At the r2SCAN+rVV10 level, Sc$_{3}$SbS$_{6}$ in #148 shows a formation energy of -1.68 eV atom⁻¹. At the rev-vdW-DF2 level, bismuth thiobromide in #164 shows a calculated band gap of 1.12 eV. When BiSBr (SbSI type, Pnma) is measured, the band gap is 1.88 eV. At the r2SCAN+rVV10 level, GdBi$_{16}$CrGe$_{14}$Te$_{48}$ in #157 shows a bulk modulus B$_{0}$ of 25 GPa. According to r2SCAN, ErRh3Ge2 in Imma has a bulk modulus B$_{0}$ of 167 GPa. According to r2SCAN, LiSr5GdMg5O12 in P21 (remark: the magnetic order is undecided) has a magnetic moment of 0.29 μB per atom. According to r2SCAN, Zr3WC4 in Cmmm has a calculated band gap of 0.00 eV. According to r2SCAN, HfTaNbC$_{3}$ in #15 has a bulk modulus B$_{0}$ of 299 GPa. At the r2SCAN+rVV10 level, Rh$_{2}$Si$_{3}$Te$_{3}$ in #7 shows a formation energy of -0.29 eV atom⁻¹.